Computed values

Compound & Space group & Case & Theory & Remark & Result \\
\hline
gaseous Cr(CO)5(CNMe) & - & name: pentacarbonyl(methyl isocyanide)chromium & binary-encounter-Bethe (BEB) theory on Hartree-Fock orbitals with an ωB97M-V threshold & not checked against measurements; its ionization threshold is unsure & total electron-impact ionization cross section at 8 eV 0.149 Å²; total electron-impact ionization cross section at 10 eV 0.764 Å²; total electron-impact ionization cross section at 12 eV 1.40 Å²; total electron-impact ionization cross section at 15 eV 2.32 Å²; total electron-impact ionization cross section at 20 eV 5.42 Å²; total electron-impact ionization cross section at 30 eV 12.4 Å² \\
monoclinic HfO2 & - & H(i)-V(Hf) associate, N↑ − N↓ equivalent to 0 μB at q = +1 and 1 μB at q = 0, higher-lying local minimum at q = 0 & HISS & a lower electronic state was found; the carrier changes its orbital on the way; one vibration describes it poorly; from an extrapolated curve; such barriers missed their lab check, and real ones can be far lower & classical capture barrier from the configuration-coordinate curves (electron capture at charge +1) 0.02 eV \\
one B atom on free-standing pristine monolayer 1H-MoS2 & - & - & r2SCAN+rVV10 & r2SCAN+rVV10 missed the one such barrier measured; the top may be in a higher spin state; only between two bound sites, not for getting free; the top is a crossing of two spin states, not a saddle & barrier to pass through the sheet from where it lands 0.77 eV \\
Si3H8 on the Si-terminated (10-12) surface of TaSi2 precovered with 7.9 Br/nm² & - & simulation cell of 1.53 nm² in the surface plane & rev-vdW-DF2 & this method missed its lab check on clean surfaces; the surface itself rearranges; an adsorbed state may be short-lived; it may split as it lands; the layer has a lower arrangement that the search missed; may include a further rebuilding of the surface; the clean surface was searched harder than the layer; it binds differently on the clean surface & change in adsorption energy from the clean surface (positive if weaker) 0.74 eV \\
GaN:P (wurtzite, 2.08% of anion sites substituted) & - & Ga48PN47 supercell, zero stress & HSE06 & not checked against measurements & electromechanical coupling kt² 1.5 % \\
amorphous indium gallium zinc oxide with an atomic ratio of In:Ga:Zn = 2:1:3 & - & nearest metal to an H on metal at an O vacancy holding two H (charge 0) & LAK on r2SCAN geometries & such values missed their lab check, which had only other elements; a learned potential made the glass & size of the quadrupole coupling C_Q of ¹¹⁵In (mean over 7 sites where that is In) 235 MHz; size of the quadrupole coupling C_Q of ¹¹⁵In (lowest of 7 sites where that is In) 114 MHz; size of the quadrupole coupling C_Q of ¹¹⁵In (highest of 7 sites where that is In) 458 MHz; scatter (1σ) of the size of the quadrupole coupling C_Q of ¹¹⁵In (over 7 sites where that is In) 113 MHz; size of the quadrupole coupling C_Q of ¹¹⁵In (mean over the 3 sites where it's bonded to 4 O and 1 H) 318 MHz; size of the quadrupole coupling C_Q of ¹¹⁵In (mean over the 4 sites where it's bonded to 5 O and 1 H) 172 MHz \\
gas-phase reaction LaCp2Me → LaCp2 + Me & - & - & a collision-limit estimate on ωB97M-V//PBE0-D3(BJ) & not checked against measurements & log10 of an upper bound on the high-pressure rate constant in s⁻¹ (200 °C) -12.4; log10 of an upper bound on the high-pressure rate constant in s⁻¹ (300 °C) -7.1; log10 of an upper bound on the high-pressure rate constant in s⁻¹ (400 °C) -3.4 \\
the reaction SiH3N(CH3)2* → N(CH3)2* + SiH3* on Ni-terminated δ-Ni2Si(100) (axes b < a < c) precovered with 13.4 Si per nm² & - & 1.05 nm² cell & harmonic transition-state theory on rev-vdW-DF2 & this method missed its lab check on clean surfaces' barriers; the surface itself rearranges; may be too fast, as any rise to the separated fragments isn't counted & log10 of the forward rate constant in s⁻¹ (200 °C) 7.5; log10 of the forward rate constant in s⁻¹ (300 °C) 8.4; log10 of the forward rate constant in s⁻¹ (400 °C) 9.0; log10 of the reaction probability per collision from the gas (300 °C) -1.7 \\
single oxygen vacancy near the interface between (100)-oriented orthorhombic Hf0.5Zr0.5O2 and the amorphous Al2O3 beneath it & - & at a depth of 2.3 Å in amorphous Al2O3 from interface 1, 3-fold coordinated by Al & HSE06 & one site in one model & net spin moment (charge state 0) 0.00 μB; shortest distance across the vacancy, Al-Al (charge state 0) 2.81 Å \\
clean Al(111) & - & surface Al atom (bonded to 8 Al, and to Sn of the adsorbate; 0.1 Å above the adsorbate-free surface's top heavy atom; one of 2 alike) beside reacted Sn(NMe2)4 (split into C6H18N3Sn (on Al) and C2H6N (on Al)), adsorbed at an areal density of 0.91/nm² & r2SCAN ΔSCF on r2SCAN+rVV10 geometries & its lab check passed, but had no case like this; other products may be lower & core-level Al 2p3/2 binding energy (from the Fermi level, calibrated to one measured line) 72.51 eV; core-level Al 2p3/2 binding-energy shift (relative to the substrate's own line) -0.14 eV; initial-state part of the Al 2p3/2 shift (relative to the substrate's own line) -0.10 eV; final-state (screening) part of the Al 2p3/2 shift (relative to the substrate's own line) -0.04 eV \\
cubic RuAl & Pm-3m, #221 & vacancy-mediated migration of Ir, occupying the Al lattice site, associated with a missing Al atom & optB86b-vdW on r2SCAN geometries & not checked against measurements; the vacancy wasn't relaxed in its final electronic state; in the lowest pair an atom of Ru has filled the Al vacancy and left its own site empty & solute-vacancy binding energy (positive if they attract) 0.99 eV \\
reactant complex (RC) of the protolysis MoBr4(g) + HCOOH(g) → Mo(HCOO)Br3(g) + HBr(g) & - & spin multiplicity 3 & ωB97X-D3(BJ) & - & H-Br distance (bond that the reaction forms) 2.33 Å; H-Br Mayer bond order (bond that the reaction forms) 0.10 \\